First-principles data

With HSEsol, we obtain for a (100) surface slab of Hg1 Se2 Zn1 (thickness ≈ 11 Å, indexed as {10-10} in the underlying hexagonal cell, Te substituted for the outermost Se) an EA of 4.17 eV.
Calculations on a (100)-oriented Pb2 Se1 Te1 surface (space group I4_1/amd) (6.3 Å slab) with HSE06 hybrid DFT yield an EA of 3.06 eV.